DFT results

| compound | space group | case | functional | remark | result | experiment |
|---|---|---|---|---|---|---|
| K2TaNbO6 | R3m | 1 + 1 superlattice | SCAN | doubtful | reciprocal of the direction-averaged inverse hole effective mass 1.496 m₀ | - |
| Sr3Ca3SeTeS4 | C2 | 2 + 2 superlattice | DFT-PBEsol | - | reciprocal of the direction-averaged inverse hole effective mass 0.482 m₀ | - |
| AgFeCl3I | P1 | - | DFT-r2SCAN | - | reciprocal of the direction-averaged inverse hole effective mass 1.223 m₀; largest local magnetic moment (spin contribution) 3.829 Bohr magnetons | - |
| Zn2Cd2SeTe3 | R3m | 2 + 2 superlattice | DFT-r2SCAN | - | reciprocal of the direction-averaged inverse hole effective mass 0.261 m₀; 50th-percentile optical transition energy 4.936 eV | - |
| rhombohedral KNbO3 | R3m | - | DFT-PBEsol | doubtful | reciprocal of the direction-averaged inverse hole effective mass 1.671 m₀ | - |
| Li3AgH4S4 | P2 | - | DFT-PBEsol | - | reciprocal of the direction-averaged inverse hole effective mass 0.935 m₀; Voigt–Reuss–Hill shear modulus 4.94 GPa; VRH-averaged elastic modulus E 13.88 GPa; Γ-point frequency of the computational cell's topmost phonon branch 2542 1/cm; ν_VRH 0.406; polycrystalline longitudinal elastic wave velocity vl 3.659 km s⁻¹ | - |
| PNBr2 | Cmc21 | - | GLLB-SC | - | reciprocal of the direction-averaged inverse hole effective mass 2.275 m₀ | - |
| MgSiAsP | P-4 | 2 + 2 superlattice | SCAN+rVV10 | - | reciprocal of the direction-averaged inverse hole effective mass 0.321 m₀ | - |
| SnSeS | P3m1 | 4 + 4 superlattice | MVS | - | reciprocal of the direction-averaged inverse hole effective mass 0.578 m₀ | - |
| Sc2AlGaN4 | Pm | 1 + 1 superlattice | DFT (LDA) | - | reciprocal of the direction-averaged inverse hole effective mass 1.399 m₀ | - |
| Y2CS | R3m | - | DFT-r2SCAN | - | reciprocal of the direction-averaged inverse hole effective mass 0.444 m₀ | - |
| LiNaTa2Se6 | Amm2 | - | DFT-r2SCAN | - | reciprocal of the direction-averaged inverse hole effective mass 0.858 m₀ | - |
| ScSF | P4/nmm | - | DFT-r2SCAN | - | reciprocal of the direction-averaged inverse hole effective mass 0.528 m₀ | - |
| ZnCdC2N4 | R-3m | 1 + 1 superlattice | r²SCAN+D3(BJ) | doubtful | reciprocal of the direction-averaged inverse hole effective mass 0.698 m₀ | - |
| In2GaAlSb2As2 | Cm | 2 + 2 superlattice | DFT-r2SCAN | - | reciprocal of the direction-averaged inverse hole effective mass 0.079 m₀ | - |
| SrAsH | R3m | - | DFT-PBEsol | - | reciprocal of the direction-averaged inverse hole effective mass 0.229 m₀; Voigt–Reuss–Hill shear modulus 22.02 GPa; VRH-averaged elastic modulus E 55.14 GPa; C11 68.65 GPa; C12 24.36 GPa; C13 23.08 GPa | - |
| chalcopyrite CuGaSe2 | - | - | TASK | - | reciprocal of the direction-averaged inverse hole effective mass 0.356 m₀ | hole mass = 1.2 m_e |
| RbKO2 | Aem2 | 1 + 1 superlattice | DFT-PBEsol | doubtful | reciprocal of the direction-averaged inverse hole effective mass 6.362 m₀ | - |
| VCoNiSi3 | R3m | - | DFT-PBEsol | doubtful | reciprocal of the direction-averaged inverse hole effective mass 1.381 m₀ | - |
| Al2Te3 | I41md | - | DFT-PBEsol | - | reciprocal of the direction-averaged inverse hole effective mass 0.372 m₀; 50th-percentile optical transition energy 4.432 eV | - |
| t-ZrO2 | - | - | DFT-HSE06 | doubtful | reciprocal of the direction-averaged inverse hole effective mass 1.466 m₀ | - |
| Na2Sr2ZnHgBi2 | P-4m2 | 1 + 1 superlattice | DFT-r2SCAN | - | reciprocal of the direction-averaged inverse hole effective mass 0.203 m₀ | - |
| BaSrOTe | Pma2 | 2 + 2 superlattice | SCAN | - | reciprocal of the direction-averaged inverse hole effective mass 0.742 m₀ | - |
| SbTeSe | C2/m | - | DFT-PBEsol | doubtful: the gap is so narrow that the bands may be inverted | reciprocal of the direction-averaged inverse hole effective mass 0.147 m₀ | - |